r2SCAN meta-GGA run on InGaZnO4 (amorphous, low density, 4.75 g/cm³), O atom (bonded to 1 In, 1 Ga and 1 Zn at 1.83 to 2.06 Å), defect-free, quenched sample 1 (remark: such values missed their lab check; a learned potential made the glass) finished: quadrupole coupling C_Q of ¹⁷O = 5.02 MHz, field-gradient asymmetry η = 0.06